Computed values

crystal  symmetry  case  method  incompressibility [GPa]
NaHgBr2  R-3m, no. 166  -  PET-OMat-S (machine-learned potential)  20
GdY2N3  P-3m1, no. 164  -  MACE-MPA-0 (machine-learned potential)  159
Al5GaAs6  P31m, no. 157  -  GGA-PBE  66
lithium indium oxide  R-3m, no. 166  -  GGA-PBEsol  102
TiMoRu2  P4/mmm, no. 123  -  PET-OMat-S (machine-learned potential)  236
SiGe  F-43m  on the lattice of SiSn  GFN1-xTB (tight binding)  61
Cd6S4SeTe  P3m1  -  PET-OMat-S (machine-learned potential)  48
TiSeTe  P3m1  -  LDA  48
Ga3Al2P2Sb3  Cm  -  PET-OMat-S (machine-learned potential)  56
Hg3SeTe2  P3m1, no. 156  constrained to the Cd3SeTe2 lattice  PET-OMAD-S (machine-learned potential)  46
PdCd3  Pm-3m, no. 221  -  GGA-PBEsol  107
Cu6TaNbSe8  P-42m, no. 111  -  PET-OMAD-S (machine-learned potential)  36